First-principles data

LaNi3Zn2 in No. 191, neutral La vacancy, 36 atoms/cell by DFT (PBEsol) → density of states within about 0.4 eV of the Fermi energy 0.519 states/eV per atom
NiAs-type aluminum phosphide, substitutional Si on the P site, x_Si = 4.17% by hybrid DFT (HSE06) → density of states within about 0.4 eV of the Fermi energy 0.117 states/eV per atom